First-principles data

compound	symmetry	system	functional	remark	result
bare InAs(110)	-	etch step (*AsF)(*F)2InF → the surface without it + InF3(g) (InF3 leaving; once the site has reacted with 3 F2), 1.57 nm² cell	ωB97M-V//r²SCAN+rVV10	not checked against measurements; it's only for a move to another site	reaction energy (to the adsorbed products, before desorption) 0.00 eV
adsorbed niobium cluster of 5 atoms on the clean Ti-terminated TiN(111) surface	-	lowest form found, unreacted with the surface	r²SCAN+rVV10	this method missed its lab check; the program warned about an electronic state; the slab's magnetism may be an artefact	binding energy per atom against isolated adatoms (positive if bound) 0.61 eV; energy to detach one atom as an isolated adatom 0.77 eV
initial intermediate in aqueous-phase Si–O bond breaking by H3PO4 in the Si(OSiH3)(OH)2–OSiH3 cluster model of SiO2	-	6 further explicit waters, etchant at 1 mol/L, associative path; at this point: adduct	B3LYP-D4/C-PCM	-	Si-O distance (bond to the leaving group) 1.679 Å
amorphous In-Zn-O with In:Zn = 1:5	-	O atom (bonded to 4 Zn; 3.59 Å from the defect) at interstitial H (charge +1; as a hydroxyl; nearest metals Zn at 2.2 Å, Zn at 2.4 Å, Zn at 2.4 Å, Zn at 2.7 Å and In at 2.7 Å)	LAK on r²SCAN geometries	such values missed their lab check; a learned potential made the glass; includes a lasting rearrangement of the glass	quadrupole coupling C_Q of ¹⁷O 2.63 MHz
HfS2 (P-3m1) with Nb on 2.08% of the Hf sites (3.1×10²⁰ cm⁻³)	-	bulk layered crystal, periodic array of neutral dopants, at the undoped r2SCAN+rVV10 lattice, site symmetry 2/m, no spin-orbit coupling	LAK on r²SCAN+rVV10 geometries	not checked against measurements; another form is close in energy, and other methods may prefer it	share of the conduction band edge on Nb 9.7 %; spin splitting of the conduction band edge (minority minus majority) -0.095 eV
amorphous Si3N4 with areal densities of 4.3 × 10¹⁴ NH2/cm² and 4.3 × 10¹⁴ NH/cm²	-	C atom (in C11H20O2; bonded to O and 2 C, and to N of the surface) of reacted 2,2,6,6-tetramethyl-3,5-heptanedione (enol) (inserted into a surface Si-N bond), coverage 0.43 per nm²	HSE06 ΔSCF on r²SCAN+rVV10 geometries	not checked against measurements; one small patch, and a learned potential made the glass; the surface is metastable, as it has a lower form; other products may be lower	core-level C 1s binding-energy shift (relative to C bonded to O and 2 C in gaseous Hthd, 1.25, 1.43 and 1.53 Å from its heavy neighbours) -1.22 eV
insertion channel of the gas-phase GeH2 + RhCl3 reaction leading to Rh(GeH2Cl)Cl2	-	-	ωB97X-D3(BJ)	-	Rh-Cl distance (broken bond, in the product) 3.55 Å; Rh-Cl Mayer bond order (broken bond, in the product) 0.06; Rh-Ge distance (new bond in the product) 2.39 Å; Rh-Ge Mayer bond order (new bond in the product) 0.83; Ge-Cl distance (new bond in the product) 2.14 Å; Ge-Cl Mayer bond order (new bond in the product) 1.04
interstitial H near the orthorhombic Hf0.5Zr0.5O2(100)/amorphous Al2O3 interface	-	0.9 Å into the orthorhombic Hf0.5Zr0.5O2 from interface 2, bonded to 1 O at charge +1, bonded to 1 Al + 1 Hf + 1 Zr at charge -1	HSE06	one site in one model; a metastable level; the H stays a proton, with its electrons on the stack's own atoms; this method missed its lab check; includes rebonding	vertical level above valence band of orthorhombic Hf0.5Zr0.5O2 (charge 0 to +1) 3.60 eV; relaxation energy after the vertical transition (charge 0 to +1) 1.39 eV; mass-weighted displacement ΔQ between the charge states (+1/0) 4.8 amu^½ Å
BAs (F-43m) with Sn on 6.25% of the B sites (2.3×10²¹ cm⁻³)	-	periodic array of neutral dopants, at the undoped r2SCAN lattice, no spin-orbit coupling	HSE06 on r²SCAN geometries	this method missed its lab check	optical effective mass (undoped host with as many electrons in rigid bands) 0.392 m_e; unscreened plasma energy (undoped host with as many electrons in rigid bands) 2.83 eV
missing Si atom close to the HfSiO4/Si(001) heterointerface	-	1.8 Å into the Si from interface 1, the upper (001) face of Si against HfSiO4, at a site bonded to 4 Si	TASK	one site in one model; the defect moves or rebonds away from this site; includes a wider rearrangement of the stack; not converged with the cell's size; the same calculation in HSE06 missed its lab check	transition level above valence band of Si (0/-2) 0.39 eV
monoclinic zirconium(IV) oxide	P2_1/c, monoclinic	pair made of an interstitial hydrogen atom and a calcium-for-zirconium substitution, charge 0, spin 1/2, about C1 symmetry, nucleus: O with 3 Zr at 2.11 to 2.17 Å and 1 O at 2.30 Å, 2.3 Å from the atom with the most spin	HSE06	this charge is never the stable one	net p spin on the atom (in its PAW sphere) 0.273 electrons
otherwise H-covered Si(110)	-	band of the Sn-H stretch of SnH3 bonded to Si (one mode per cell) at the reacting site after the step SnH4(g) → SnH3* + H* (at two bonded surface atoms (bare Si and bare Si)), 1.3 nm² cell	r²SCAN+rVV10	the product may have lower forms	mean length of the stretching bonds 1.707 Å; Cartesian force constant between the bond's two atoms (along the bond) 12.9 eV/Å²
Sn(CH3)2F2 + HF → Sn(CH3)F3 + CH4 (gas-phase protonolysis)	-	-	ωB97X-D3(BJ)	-	activation entropy at 298 K and 1 bar (from separated reactants, singlet path) -142.7 J/(mol K); zero-point contribution to the activation enthalpy (from separated reactants, singlet path) -1.5 kJ/mol
gas-phase abstraction from Ta(CH3O)5 by atomic hydrogen to form Ta(CH3O)4(HCHO) and H2	-	-	PW6B95-D3(BJ)//ωB97X-D3(BJ)	the same calculation in ωB97M-V missed its lab check on activation energies	activation enthalpy at 298 K (from separated reactants, doublet path) 10.9 kJ/mol
aqueous In-P scission with HF as the etching species (In(OH)2(H2O)-PH2 cluster for InP)	-	1 further explicit water, etchant at 1 mol/L, an alternative to the lowest path found, a path on which the metal first binds the new group	DLPNO-CCSD(T)/CBS//B3LYP-D4 plus ωB97M-V/SMD solvation	this method missed its lab check; the metal has fewer neighbors than in many solids, so may react far more easily than its film; the metal may hold too few waters; ωB97M-V's barriers on metals are below measured ones	Gibbs energy barrier at 25 °C (largest rise from the reactants or any minimum reached first) 97.6 kJ/mol
reaction Ti(CH3NCH2)(N(CH3)2)* → Ti(N(CH3)2)* + CH3NCH2* on Si/Ti-terminated Ti5Si3(0001)	-	-	optB88-vdW//rev-vdW-DF2	the same calculation in rev-vdW-DF2 missed its lab check; the program warned about an electronic state	activation barrier from the adsorbed reactant 0.79 eV
hexagonal lanthanum sesquioxide	P-3m1, trigonal	pair made of an oxygen vacancy and a silicon-for-lanthanum substitution, charge +1, on the O site with 4 La at 2.37 to 2.45 Å, atom: O with 1 Si at 1.71 Å and 3 La at 2.57 to 2.68 Å, 1.7 Å from the defect	r2SCAN	-	Bader charge of O (ground state) -1.55 e; change in the Bader charge of O (from the perfect crystal) -0.19 e
4H-SiC	P63mc	Al on Si's site next to B on Si's site, in its lowest form at each charge	DD-r²SCAN	the pair may not be bound; its two charges lie on unlike sites or axes; not checked against measurements	transition level above valence band (-1/-2) 1.24 eV; pressure coefficient of the transition level's height above the valence band (-1/-2) -15 meV/GPa; pressure coefficient of the transition level's depth below the conduction band (-1/-2) 18 meV/GPa
ferroelectric Pca2_1 Hf0.5Zr0.5O2(001) film sandwiched between W(110) electrodes under short-circuit conditions	-	8 cation planes thick, ordered alloy, bcc W strained to fit the film, abrupt single-domain model, polarization counted from cubic fluorite, with Sc in place of all the outermost cations and 1/2 O removed for each outermost cation at its top interface, polarized toward the top interface, at the interface that the polarization points away from	r²SCAN+rVV10	not checked against measurements; the film became distorted at an interface	areal density of contacts from the film's O to the electrode's W 18.9 per nm²; shortest length of contacts from the film's O to the electrode's W 2.08 Å; mean length of contacts from the film's O to the electrode's W 2.18 Å; areal density of contacts from the film's Zr to the electrode's W 13.9 per nm²; shortest length of contacts from the film's Zr to the electrode's W 2.91 Å; mean length of contacts from the film's Zr to the electrode's W 3.38 Å
gas-phase dissociation WCl5(NHtBu)⁺ → WCl4(NHtBu)⁺ + Cl	-	-	ωB97M-V//ωB97X-D3(BJ)	not checked against measurements; the ion is at best metastable	dissociation energy at 0 K 1.02 eV
uncovered (110) face of tantalum	-	N atom (bonded to 2 C and Si, and to Ta of the surface) of intact adsorbed SiMe3(NMe2), coverage 0.81 per nm²	RPBE ΔSCF on r²SCAN+rVV10 geometries	its lab check passed, but had no case like this	core-level N 1s binding energy (from the Fermi level, calibrated to one measured line) 399.70 eV
platinum dialuminide	Fm-3m, cubic	fluorite-type structure, in shear on (111) along [11-2], other stresses relaxed	r2SCAN	-	volume change (at 1.4% shear strain) 0.0 %; volume change (at 3.5% shear strain) 0.0 %; volume change (at 7% shear strain) 0.0 %; volume change (at 10.5% shear strain) 0.1 %; volume change (at 14% shear strain) 0.1 %
180° polarization domain wall with (100) as its wall plane in ferroelectric tetragonal Pb0.667Ca0.333TiO3	-	one random arrangement of 180 sites	r²SCAN+rVV10	-	lattice constant a (of a single domain) 3.845 Å; lattice constant c (of a single domain) 4.159 Å
fluorinated m-HfO2(-111) slab with 18.3 F atoms per nm² of surface	-	surface Hf atom (bonded to 4 F and 4 O; 2.2 Å below the adsorbate-free surface's top heavy atom) beside intact adsorbed CF3COOH, coverage 0.76 per nm²	r²SCAN ΔSCF on r²SCAN+rVV10 geometries	its lab check passed, but had no case like this; the surface is metastable, as it has a lower form; a bond of the surface opens; less sure for a transition metal in a compound	core-level Hf 4f7/2 binding-energy shift (relative to the substrate's own line) 0.97 eV; initial-state part of the Hf 4f7/2 shift (relative to the substrate's own line) 0.62 eV; final-state (screening) part of the Hf 4f7/2 shift (relative to the substrate's own line) 0.35 eV